Computed values

formula; space group; case; theory; remark; result
Sm2BiO2; I4/mmm; -; DFT-r2SCAN; -; "minimum Sm–O interatomic distance 2.29 Å; minimum Sm–Bi interatomic distance 3.61 Å"
tetragonal YNbO4; -; substitutional Zr impurity at the Y site; r2SCAN with HSE06 band edges; further charges may be stable; "number of unpaired electrons in the +1 charge state 0.00; number of unpaired electrons in the 0 charge state 1"
K3ErSi3O8(OH)2; Pnma; antisite K on the Er sublattice, at the chemical potential limit most favorable to the defect; r2SCAN with HSE06 band edges; further charges may be stable; "formation energy at the VBM for charge state -1 5.49 eV; formation energy at the VBM for charge state -2 8.41 eV"
LaMgNi4; F-43m; (100) surface, ending in half a plane of La over 2 Ni; DFT-r2SCAN; -; outward displacement of the outermost La atoms relative to the slab centre -0.12 Å
hexagonal La2O3; -; migration of the Ge_La–V_La pair, doubly negative; RPA+ on HSE06's orbitals; "The lowest form's or the saddle's largest moves, in the smaller cell and then in HSE06, add up to over 0.8 Å, so HSE06's value is less sure; this method missed its lab check"; ΔEm for migration in the (0 0 1) plane 2.23 eV
anatase TiO2; I4_1/amd; complex of a substitutional Mg impurity at the Ti site and a substitutional Y impurity at the Ti site; DFT-HSE06; "the host may rearrange around Mg_Ti–Y_Ti(+1); a lower state of Mg_Ti–Y_Ti(+1) may be missing; the host may rearrange around Mg_Ti–Y_Ti(0)"; "trap level Et − Ev (+1/0) 0.86 eV; trap depth Ec − Et (+1/0) 2.79 eV"
cassiterite (SnO2); -; Sn-site vacancy; PBE0; "the host may rearrange around v_Sn(-1); v_Sn can rearrange into a lower defect"; trap level Et − Ev (-1/-3) 2.65 eV
Zn3P2S8; P-4n2; neutral Zn vacancy, site 4h at 0 0.5 0.02, Zn-rich; DFT-r2SCAN; -; change in total magnetic moment 0.0 μ_B
rhombohedral BaBiO3; -; -; DFT-r2SCAN; -; calculated E_gap 0.36 eV
Li5TaO5(110) surface; C2/m; outermost layer a half layer of O, subsurface Li; DFT-r2SCAN; -; "occupied surface-state energy relative to the VBM 0.26 eV; tensile surface stress τ averaged over in-plane directions 0.5 N/m"
γ-Au5Zn8(110) surface; -; outermost layer Au4Zn4, subsurface Zn and, on the other side, outermost layer Zn, subsurface 2 Zn; DFT-r2SCAN; -; "avg. surface energy γs 0.97 J m⁻²; mean surface stress (fxx + fyy)/2 (tension positive) 2.3 N/m"
β-Ga2O3; C2/m; complex of a substitutional Sn impurity at the Ga site and a substitutional Zr impurity at the Ga site; PBE0; -; pair binding energy (positive = bound) for Sn_Ga[+1] + Zr_Ga[+1] ⇌ (Sn_Ga-Zr_Ga)[+2] -0.41 eV
HgCd2S3; Cmc2_1; antisite Cd on the Hg sublattice, at the chemical potential limit most favorable to the defect; r2SCAN+rVV10 with HSE06 band edges; Its formation energy is below zero at every Fermi level, so either the crystal takes up this defect in bulk, or a competing phase that would limit it isn't listed; "formation energy at the VBM for charge state +2 0.85 eV; formation energy at the VBM for charge state 0 -0.11 eV"
Sb8Se3S9; P-1; antisite S on the Sb sublattice, on the 2i (0.36, 0.17, 0.47) site; r2SCAN+rVV10 with HSE06 band edges; -; "trap level Et − Ev (+1/-1) 0.56 eV; trap depth Ec − Et (+1/-1) 1.12 eV"
GeNb3S6; P63/mcm; (0001) surface, ending in half a plane of Ge over 3 S; DFT-r2SCAN; -; outward displacement of the outermost Ge atoms relative to the slab centre -0.45 Å
KPt2S3; R-3m; K-site vacancy, at the chemical potential limit most favorable to the defect; r2SCAN with HSE06 band edges; further charges may be stable; "formation energy at the VBM for charge state 0 1.23 eV; formation energy at the VBM for charge state -1 1.42 eV"